crystal & space group & system & method & remark & migration barrier in all three dimensions [eV] & E_saddle,max (solute hops) − E_min (solute–vacancy pair) [eV] \\
\hline
AlRh & Pm-3m & Sn diffusion by exchange with a vacancy, on Al's site, paired with a vacancy of Al & PBEsol on r2SCAN geometries & not checked against measurements; activation energies built on it missed their lab check & 2.26 & 2.26 \\